Calculated properties

HISS run on C dangling bond (backed by three Si, a C adatom over a second-layer C) with added H near the interface of SiO2 on the polar faces of 4H-SiC, depth 0.4 Å from interface 1 into amorphous SiO2, 4H-SiC Si face (0001) (remark: one site in one model; a metastable level in HSE06; a lower structure may be missing; the same calculation in HSE06 missed its lab check) finished: transition level above valence band of 4H-SiC (+1/0) = 0.07 eV
HSE06 run on O vacancy near the Al2O3/4H-SiC(0001) interface, 2.9 Å from the Si-face 4H-SiC (0001) interface (interface 1) into the amorphous Al2O3, bonded to 3 Al (remark: one site in one model; includes a wider rearrangement of the stack; not converged with the cell's size; a lower structure may be missing; this method missed its lab check) finished: transition level above valence band of 4H-SiC (+2/0) = 1.79 eV, transition level below conduction band of 4H-SiC (+2/0) = 1.35 eV, transition level above valence band of amorphous Al2O3 (+2/0) = 3.66 eV, transition level below conduction band of amorphous Al2O3 (+2/0) = 1.77 eV